DFT results

Crystal	System	Theory	Remark	Result
polar orthorhombic (Pca21) HfO2 with Sm on 12.5% of the cation sites and compensating vacancies on 3.12% of the O sites	stress-free, one quasi-random Hf28Sm4O62 cell, uniform polarization reversal with oxygen crossing the cation planes, through Pbcm	r2SCAN+rVV10	not checked against measurements	transition-state energy for polarization switching, relative to the initial polar state 176.5 meV per formula unit; total energy change on polarization reversal with the dopant configuration frozen 27.9 meV per formula unit; P_s = ΔP/2 along the c axis 69.1 μC/cm2
polar orthorhombic HfO₂ (space group Pca2₁)	(001)-oriented film under +2% epitaxial (biaxial) strain, coherent switching by the shift-across (SA) path through Pbcm	r2SCAN+rVV10	not checked against measurements	transition-state energy for polarization switching, relative to the initial polar state 169.7 meV per formula unit; P_s = ΔP/2 along the c axis 70.9 μC/cm2
Ti-substituted Pca2₁ ZrO₂, 25% of cation sites	zero stress, one Zr₂₄Ti₈O₆₄ SQS supercell, coherent switching, oxygen moving across the cation planes, Pbcm pathway	HSE06 on r2SCAN+rVV10 geometries	not checked against measurements	transition-state energy for polarization switching, relative to the initial polar state 136.4 meV per formula unit
GaN (wurtzite), Y content 33.3% of cation sites	film orientation (0001), biaxial strain -3%, one Ga₃₂Y₁₆N₄₈ SQS, switching path: uniform, via layered hexagonal	r2SCAN+rVV10	not checked against measurements	transition-state energy for polarization switching, relative to the initial polar state 433.6 meV per formula unit; total energy change on polarization reversal with the dopant configuration frozen 2.9 meV per formula unit
polar Pca2₁ phase of ZrO₂ with 3.12 cat.% Mg and compensating vacancies on 1.56% of O sites	mechanically free, single SQS configuration Zr₃₁MgO₆₃, uniform polarization flip, spacer layers turn polar and polar layers turn into spacers	HSE06 on r2SCAN+rVV10 geometries	not checked against measurements	transition-state energy for polarization switching, relative to the initial polar state 39.6 meV per formula unit
Gd,Si-codoped polar orthorhombic (Pca2_1) HfO₂ with Gd on 6.25% and Si on 3.12% of the cation sites and compensating vacancies on 1.56% of the O sites	unstressed, one Hf₂₉Gd₂SiO₆₃ SQS, uniform polarization inversion, polar → tetragonal → reversed polar	DFT-PBEsol	not checked against measurements	transition-state energy for polarization switching, relative to the initial polar state 52.0 meV per formula unit; total energy change on polarization reversal with the dopant configuration frozen 31.3 meV per formula unit; P_s = ΔP/2 along the c axis 46.0 μC/cm2
polar orthorhombic (Pca21) Hf0.5Zr0.5O2 with Y on 6.25% of the cation sites and compensating vacancies on 1.56% of the O sites	(001) film at -3% biaxial strain, one quasi-random Hf15Zr15Y2O63 cell, uniform polarization reversal through the tetragonal structure	DFT (LDA)	not checked against measurements	transition-state energy for polarization switching, relative to the initial polar state 35.8 meV per formula unit; total energy change on polarization reversal with the dopant configuration frozen 17.9 meV per formula unit; P_s = ΔP/2 along the c axis 57.5 μC/cm2
polar Pca2₁ phase of Hf₀.₅Zr₀.₅O₂ with 3.12 cat.% Ca and compensating vacancies on 1.56% of O sites	(111) layer under equibiaxial strain of +1%, one Zr₁₆Hf₁₅CaO₆₃ special quasi-random cell, domain-wall-free switching with interchange of spacer and polar sublayers	DFT-PBEsol	not checked against measurements	transition-state energy for polarization switching, relative to the initial polar state 48.1 meV per formula unit; total energy change on polarization reversal with the dopant configuration frozen 14.0 meV per formula unit; P_s = ΔP/2 along the c axis 48.2 μC/cm2
Al₀.₇₅Sc₀.₂₅N (wurtzite), B content 2.08% of cation sites	0 GPa, one Al₃₅Sc₁₂BN₄₈ quasirandom supercell, spatially uniform +P to −P switching through P6_3/mmc	r2SCAN+rVV10	not checked against measurements	transition-state energy for polarization switching, relative to the initial polar state 119.5 meV per formula unit; total energy change on polarization reversal with the dopant configuration frozen 0.9 meV per formula unit
wurtzite Al0.67Sc0.33N with Si on 6.25% of the cation sites and compensating vacancies on 2.08% of the cation sites	stress-free, one quasi-random Al28Sc16Si3N48 cell, lowest unconstrained path found for polarization reversal in 48 formula units	DFT (LDA)	not checked against measurements	transition-state energy for polarization switching, relative to the initial polar state 52.8 meV per formula unit
Ga₀.₇₅Sc₀.₂₅N (wurtzite), B content 16.7% of cation sites	0 GPa, one Ga₂₈Sc₁₂B₈N₄₈ quasirandom supercell, spatially uniform +P to −P switching through P6_3/mmc	DFT-r2SCAN	not checked against measurements	transition-state energy for polarization switching, relative to the initial polar state 232.4 meV per formula unit; total energy change on polarization reversal with the dopant configuration frozen -14.5 meV per formula unit
polar Pca2₁ phase of HfO₂ with 18.8 cat.% Sb and compensating vacancies on 4.69% of O sites	0 GPa, one Hf₂₆Sb₆O₆₁ quasirandom supercell, lowest of the unconstrained ferroelectric switching paths found, 32 formula units	DFT-PBEsol	not checked against measurements	transition-state energy for polarization switching, relative to the initial polar state 40.5 meV per formula unit